First-principles data

amorphous La0.9Be0.1O1.45/4H-SiC interface by DFT-r2SCAN (remark: a learned potential made the glass) -> volumetric mass density of the gate dielectric 6.034 g/cm³, optical dielectric constant of the insulator 4.191
amorphous Mg0.5Si0.5O0.91N0.39/gallium nitride interface by DFT-r2SCAN (remark: a learned potential made the glass) -> volumetric mass density of the gate dielectric 2.717 g/cm³, optical dielectric constant of the insulator 2.877
amorphous tantalum pentoxide/Ga2AsSb interface by DFT-r2SCAN (remark: a learned potential made the glass; this method failed its lab check) -> volumetric mass density of the gate dielectric 6.855 g/cm³, optical dielectric constant of the insulator 3.909
amorphous Al0.6Zr0.4O1.7/gallium nitride interface by DFT-r2SCAN (remark: a learned potential made the glass) -> volumetric mass density of the gate dielectric 4.009 g/cm³, optical dielectric constant of the insulator 3.429
amorphous SiO1.22N0.52/4H-SiC interface by DFT-r2SCAN (remark: a learned potential made the glass) -> volumetric mass density of the gate dielectric 2.412 g/cm³, optical dielectric constant of the insulator 2.592
amorphous Ta0.9Sr0.1O2.35/gallium nitride interface by DFT-r2SCAN (remark: a learned potential made the glass) -> volumetric mass density of the gate dielectric 6.821 g/cm³, optical dielectric constant of the insulator 3.843
amorphous B0.9Si0.1O1.55 on GaN by DFT-r2SCAN (remark: a learned potential made the glass) -> volumetric mass density of the gate dielectric 1.567 g/cm³, optical dielectric constant of the insulator 1.916
amorphous B0.5Si0.5N1.17/SiGe interface by DFT-r2SCAN (remark: a learned potential made the glass; this method failed its lab check) -> volumetric mass density of the gate dielectric 2.395 g/cm³, optical dielectric constant of the insulator 3.563
amorphous Ga0.9Sr0.1O1.45 on GaN by DFT-r2SCAN (remark: a learned potential made the glass) -> volumetric mass density of the gate dielectric 4.757 g/cm³, optical dielectric constant of the insulator 3.257
amorphous Ga0.7La0.3O1.5/4H-SiC interface by DFT-r2SCAN (remark: a learned potential made the glass) -> volumetric mass density of the gate dielectric 5.318 g/cm³, optical dielectric constant of the insulator 3.570
amorphous Hf0.8Si0.2O2/InGaAs2 interface by DFT-r2SCAN (remark: a learned potential made the glass; this method failed its lab check) -> volumetric mass density of the gate dielectric 7.285 g/cm³, optical dielectric constant of the insulator 3.510
amorphous P0.8Hf0.2O1.75N0.44 on GaN by DFT-r2SCAN (remark: a learned potential made the glass) -> volumetric mass density of the gate dielectric 3.095 g/cm³, optical dielectric constant of the insulator 2.506
amorphous Y0.7P0.3O1.8 on SiGe by DFT-r2SCAN (remark: a learned potential made the glass; this method failed its lab check) -> volumetric mass density of the gate dielectric 4.245 g/cm³, optical dielectric constant of the insulator 3.169
amorphous La0.6Zr0.4O1.7/SiGe3 interface by DFT-r2SCAN (remark: a learned potential made the glass; this method failed its lab check) -> volumetric mass density of the gate dielectric 5.717 g/cm³, optical dielectric constant of the insulator 4.247
amorphous Al0.6La0.4O1.5/4H-SiC interface by DFT-r2SCAN (remark: a learned potential made the glass) -> volumetric mass density of the gate dielectric 4.469 g/cm³, optical dielectric constant of the insulator 3.275
amorphous Mg0.9Ge0.1O1.1 on InGaAs2 by DFT-r2SCAN (remark: a learned potential made the glass; this method failed its lab check) -> volumetric mass density of the gate dielectric 3.150 g/cm³, optical dielectric constant of the insulator 2.889
amorphous GaYO3/4H-SiC interface by DFT-r2SCAN (remark: a learned potential made the glass) -> volumetric mass density of the gate dielectric 4.961 g/cm³, optical dielectric constant of the insulator 3.523
amorphous YO0.91N0.39/gallium nitride interface by DFT-r2SCAN (remark: a learned potential made the glass) -> volumetric mass density of the gate dielectric 4.781 g/cm³, optical dielectric constant of the insulator 4.551
amorphous GaLaO3 on 4H-SiC by DFT-r2SCAN (remark: a learned potential made the glass) -> volumetric mass density of the gate dielectric 5.607 g/cm³, optical dielectric constant of the insulator 3.736
amorphous Mg0.9Ca0.1O1 on 4H-SiC by DFT-r2SCAN (remark: a learned potential made the glass) -> volumetric mass density of the gate dielectric 2.882 g/cm³, optical dielectric constant of the insulator 2.936
amorphous Al0.6Ti0.4O1.7/gallium nitride interface by DFT-r2SCAN (remark: a learned potential made the glass) -> volumetric mass density of the gate dielectric 3.096 g/cm³, optical dielectric constant of the insulator 3.406
amorphous Hf0.8Nb0.2O2.1/gallium nitride interface by DFT-r2SCAN (remark: a learned potential made the glass) -> volumetric mass density of the gate dielectric 7.514 g/cm³, optical dielectric constant of the insulator 4.025
amorphous Hf0.6Si0.4O1.71N0.19/4H-SiC interface by DFT-r2SCAN (remark: a learned potential made the glass) -> volumetric mass density of the gate dielectric 6.186 g/cm³, optical dielectric constant of the insulator 3.382
amorphous Nd0.8Hf0.2O1.16N0.29/germanium interface by DFT-r2SCAN (remark: a learned potential made the glass; this method failed its lab check) -> volumetric mass density of the gate dielectric 6.888 g/cm³, optical dielectric constant of the insulator 4.564